Computed values

Compound  Space group  System  Theory  Result
TiTa  Cmmm  (100) surface, 6.5 Å film  PBEsol  density of states within about 0.2 eV of the Fermi energy 1.383 states/eV per atom
Ga2Al3P3As2  Cm  neutral Ga monovacancy (VGa) (next to 2 As and 2 P), 30-atom simulation cell, with respect to the elemental phases  PBEsol  formation energy 4.10 eV